{"compound": "corundum-type indium oxide", "system": "(0001) surface plane, 7.3 Å thin film", "experiment": "In2O3 (Ia-3): electron affinity 4.45 eV", "method": "LAK", "electron affinity [eV]": 4.6}
{"compound": "Al1 As2 Ga2 P1", "space_group": "P3m1", "system": "(11-20) surface plane, 10.0 Å thin film", "method": "SCAN", "electron affinity [eV]": 4.3}